Calculations on a H–Ta defect pair (Hᵢ–Ta_{Hf}) in monoclinic HfO₂ (No. 14) (charge -1, spin 1/2, about C1 symmetry, nucleus: Hf with 7 O at 2.07 to 2.25 Å, 3.49 Å from the atom with the most spin) with HSE06 yield a net spin on the atom (in its Voronoi cell) of 0.006 electrons and a net d spin on the atom (in its PAW sphere) of 0.006 electrons.

With HSE06, we obtain for Os on Si's site in 4H-SiC (P63mc) (4H polytype, charge +2, spin 1, on the quasi-cubic site of Si, about C3v symmetry, nucleus: Si with 4 C at 1.86 to 1.94 Å, 3.11 Å from the atom with the most spin, mean of 3 alike) a net spin on the atom (in its Voronoi cell) of 0.027 electrons, a net s spin on the atom (in its PAW sphere) of 0.005 electrons, a net p spin on the atom (in its PAW sphere) of 0.016 electrons and a net d spin on the atom (in its PAW sphere) of 0.002 electrons.